## BeZn4Se3Te2 (Imm2)
DFT (PBEsol) results
isotropic aggregate V_S: 2.323 km/s
θ_D from the mean sound velocity: 270.0 K

## LuYO3 (P2/m)
GAM results
isotropic aggregate V_S: 2.142 km/s
θ_D from the mean sound velocity: 300.4 K